DFT results

When Mg3ScAg4 in #229 is calculated with PBE, the N(EF) is 0.625 states/eV per atom.
When Pb2CGe in R3m is calculated with PBE+D3, the N(EF) is 0.234 states/eV per atom.
When TiN in Fm-3m (on the lattice of ZrN) is calculated with r2SCAN+rVV10, the N(EF) is 0.584 states/eV per atom and the mean Fermi velocity ⟨vF⟩ is 5.537 10⁵ m/s.
We ran PBE on body-centered cubic titanium and found that its N(EF) is 2.199 states/eV per atom and its mean Fermi velocity ⟨vF⟩ is 2.993 10⁵ m/s.
When PtNiSi2 in Pmc21 (-2% uniaxial strain along [010]) is calculated with PBE, the N(EF) is 0.228 states/eV per atom, the energy relative to the unstrained structure is 2.930 meV/atom and the applied uniaxial stress (σ > 0 for tension) is -3.510 GPa.
When WTiS2Te2 in #156 is calculated with PBE+D3(BJ), the N(EF) is 0.460 states/eV per atom.
We ran PBEsol on gamma-TiCu in #129 (-1% biaxial strain in the (100) plane) and found that its N(EF) is 0.610 states/eV per atom, its mean Fermi velocity ⟨vF⟩ is 3.883 10⁵ m/s, its energy relative to the unstrained structure is 1.755 meV/atom and its direction-averaged in-plane stress σip (positive for tension) is -1.767 GPa.
When Pt5NiGe2Si2 in #8 (-3% biaxial strain in the (001) plane) is calculated with LDA, the N(EF) is 0.315 states/eV per atom and the direction-averaged in-plane stress σip (positive for tension) is -9.021 GPa.
When CaGa2 in R-3m is calculated with PBEsol, the N(EF) is 0.601 states/eV per atom.
We ran AM05 on HfWN2 in P-3m1 and found that its N(EF) is 0.182 states/eV per atom and its mean Fermi velocity ⟨vF⟩ is 4.210 10⁵ m/s.
When CuMn7C2 in P4/mmm is calculated with r2SCAN, the N(EF) is 0.678 states/eV per atom, the spin polarization near the Fermi level is 36.19 % and the maximum local spin moment is 3.683 μ_B.
When EuCdTi2O6 in #225 (at 12 GPa) is calculated with r2SCAN, the N(EF) is 0.404 states/eV per atom, the spin polarization near the Fermi level is 88.03 % and the maximum local spin moment is 6.375 μ_B.
When Ta4C3N in #42 (+1.12% shear strain between [100] and [010]) is calculated with PBE, the N(EF) is 0.616 states/eV per atom and the shearing stress is 1.310 GPa.
When HfN (hafnium mononitride) in #194 (-0.5% biaxial strain in the (0001) plane) is calculated with PW91, the N(EF) is 0.279 states/eV per atom.
We ran RPBE on ZrC (zirconium monocarbide) in #194 and found that its N(EF) is 0.151 states/eV per atom, its mean Fermi velocity ⟨vF⟩ is 7.097 10⁵ m/s, its modulus of rigidity (Hill average) is 130.6 GPa, its Hill Young's modulus EH is 324.8 GPa and its energy difference ΔE vs. the rock salt (B1) structure is 173.2 meV/atom. When ZrC (Fm-3m) is measured, the shear modulus is 172 GPa (single crystal, 298 K, carbon-deficient, C/Zr 0.89-0.94) and the Young's modulus is 400 GPa (ceramic, typical value).
When YMg2 in #191 is calculated with PBE, the N(EF) is 0.705 states/eV per atom and the mean Fermi velocity ⟨vF⟩ is 4.553 10⁵ m/s.